Computed values

rev-vdW-DF2 run on the reaction CHNC(CH3)NC* → CH3C(N)NC* + CH* on Al/Ru-terminated RuAl(110) finished: N-C distance in the transition state (breaking bond) = 2.00 Å, magnitude of the transition state's imaginary frequency (rigid slab) = 402 cm-1, net Bader charge on the adsorbate in the transition state = -1.86 e, zero-point correction to the forward barrier = -0.08 eV
r²SCAN-D4/SMD//B3LYP-D4 run on the aqueous cleavage of the Si-O bond of Si(OSiH3)2(OH)-OH (a cluster model of SiO2) by two HF, 3 further explicit waters, etchant at 1 mol/L, its parts already together, associative path (remark: this method missed its lab check; in ωB97M-V/SMD it lies below a neighboring minimum, so is no barrier from that side) finished: Gibbs energy of the second transition state relative to the separated reactants (H transfer, 25 °C) = 39.1 kJ/mol
harmonic transition-state theory on optB88-vdW//rev-vdW-DF2 run on the reaction Al(CH3CH(CH2)CH3)2(hfac)* → Al(CH3CH(CH2)CH3)(hfac)* + CH3CH(CH2)CH3* on Al/Cu-terminated η2-CuAl(001) (axes b < c < a), hfac: hexafluoroacetylacetonate (remark: the same calculation in rev-vdW-DF2 missed its lab check on barriers; an earlier saddle may be higher) finished: log10 of the forward rate constant in s⁻¹ (200 °C) = 11.4, log10 of the forward rate constant in s⁻¹ (300 °C) = 11.6, log10 of the forward rate constant in s⁻¹ (400 °C) = 11.7, log10 of the backward rate constant in s⁻¹ (300 °C, per site at unit coverages) = 4.1, log10 of the reaction probability per collision from the gas (300 °C) = 0.0
r²SCAN+rVV10 run on bare Ge(100) p(2×2) surface with tilted dimers, surface Ge atom (bonded to 3 Ge, and to C of the adsorbate; 0.6 Å below the adsorbate-free surface's top heavy atom) beside intact adsorbed pyrrole, surface concentration Γ = 0.78 nm⁻² finished: shortest bond length Ge-Ge = 2.47 Å, longest bond length Ge-Ge = 2.59 Å, bond length Ge-C (to the adsorbate) = 2.33 Å
LAK on r²SCAN geometries run on MgZnO2 (Pmc21) with Mo on 6.25% of the Zn sites (1.3×10²¹ cm⁻³), ordered alloy, periodic array of neutral dopants, at the undoped r2SCAN lattice, site symmetry 1, no spin-orbit coupling (remark: not checked against measurements; another form is close in energy, and other methods may prefer it; its carriers are neither clearly free nor bound) finished: shift of the valence band edge on doping (aligned at the host's cores) = -0.055 eV, spectral weight kept by the valence band edge = 90 %, share of the valence band edge on Mo = 0.2 %, spin splitting of the valence band edge (minority minus majority) = 0.015 eV
HSE06 ΔSCF on r²SCAN+rVV10 geometries run on bare a-InGaZnO4 surface, N atom (in C2H6N; bonded to 2 C, and to Ga of the surface) of the adsorbed product of the step Ta(NMe2)5 → Ta(NMe2)4* + NMe2*, surface concentration Γ = 0.86 nm⁻² (remark: not checked against measurements; one small patch, and a learned potential made the glass; the product may have lower forms) finished: core-level N 1s binding-energy shift (relative to N bonded to 2 C and Ta in gaseous Ta(NMe2)5, a mean over 5 such atoms) = 1.10 eV
RPBE ΔSCF on r²SCAN+rVV10 geometries run on bare (111)-oriented rhodium surface, C atom (bonded to 2 C, and to 2 Rh of the surface) of intact adsorbed dicobalt hexacarbonyl tert-butylacetylene, surface concentration Γ = 1.01 nm⁻² (remark: not checked against measurements; partly dissociated, with a bond stretched by over 18%; at best metastable, as a reacted form is lower) finished: core-level C 1s binding-energy shift (relative to C bonded to 2 C and 2 Co in gaseous CCTBA, after adding the adsorbate-free surface's work function) = -1.57 eV
ωB97X-D3(BJ) run on transition state of the gas-phase insertion Si(CH3)3(N(CH3)2) + SiHCl → CH3N(CH3)Si(CH3)2SiHClCH3, on the singlet surface finished: magnitude of the imaginary frequency = 303 cm-1, total Hirshfeld charge on the first reactant's atoms = 0.15 e
B2GP-PLYP-D3(BJ)//ωB97X-D3(BJ) run on gas-phase dissociation PtMe3(NH2) → PtMe2(NH2) + CH3 (remark: not checked against measurements) finished: bond dissociation energy at 0 K = 2.05 eV
r²SCAN on HSE06 geometries run on wurtzite AlN, pair made of a titanium-on-aluminum substitution and a hafnium-on-aluminum substitution, charge 0, spin 1, about C1 symmetry, nucleus: N with 2 Al at 1.82 to 1.85 Å, 1 Hf at 2.02 Å and 1 Ti at 2.02 Å, 2.02 Å from the atom with the most spin (remark: the sign means little, as η is near 1) finished: quadrupole coupling eQVzz/h of ¹⁴N = 0.55 MHz
RPBE on r²SCAN geometries run on B_Ta in a-Ta50C25N25, site average (remark: not checked against measurements; a learned potential made the glass; sites were chosen for an easy hop of the host's atom) finished: barrier to hop into a neighbouring Ta vacancy = 1.00 eV
HSE06-D3(BJ)//r²SCAN+rVV10 with a ωB97M-V cluster correction run on α-cristobalite SiO2(101) surface with 4.9 single silanols/nm², etch step (*O)3SiF + H2O(g) → (*O)2SiF(OH) + *OH (H2O breaking the Si-O back bond; biaxially strained by -2%), in-plane cell area of 1.57 nm² (remark: r2SCAN+rVV10 missed its lab check on barriers; a higher saddle may lie on the way) finished: activation barrier (from the adsorbed state) = 1.88 eV, transition-state energy (relative to the separated reactants) = 1.23 eV, reverse barrier = 1.20 eV